First-principles data

Q: What does LDA on r2SCAN+rVV10 geometries give for a short-circuited metal-insulator-metal stack (metal: Ag(111), insulator: wurtzite AlN(0001)) (tFE = 8 cation layers, Ag (FCC) strained to match the FE, single domain, abrupt metal/FE interfaces) (remark: the same calculation in r2SCAN+rVV10 missed its lab check; the electrode is strained by up to 5.3%; an electrode reconstructed; includes any change in the interface's bonding)?
A: The change in electron Schottky barrier height on polarization reversal (P away from minus toward the electrode) is 1.18 eV.

Q: What does RPBE on r2SCAN+rVV10 geometries give for a (001)-oriented polar orthorhombic Hf0.5Zr0.5O2 film (space group Pca2_1) between two short-circuited VN(110) electrodes (8 cation planes thick, ordered alloy, rock-salt VN strained to fit the film, single domain, polarization counted from cubic fluorite) (remark: the same calculation in r2SCAN+rVV10 missed its lab check; the electrode is strained by up to 6.4%; an electrode reconstructed; an interface reacted; includes any change in the interface's bonding)?
A: The change in electron Schottky barrier height on polarization reversal (P away from minus toward the electrode) is 0.28 eV.